According to HSE06 on r2SCAN geometries, an O atom (bonded to 1 In, 1 Ga and 2 Zn; 3.55 Å from the defect) at an O vacancy holding two H (charge +2; as one H on metal and a hydroxyl; the missing O was bonded to 1 In, 1 Ga and 1 Zn; nearest metals Ga at 1.8 Å, In at 2.4 Å, Zn at 2.5 Å, Zn at 3.0 Å and Ga at 3.6 Å) in amorphous InGaZnO4 (remark: such values missed their lab check; a learned potential made the glass) has a NQCC C_Q for ¹⁷O of 1.86 MHz.